LDA gives tetragonal PbTiO₃ (P4mm, No. 99) an energy relative to the I4/m structure of -10.82 meV/atom.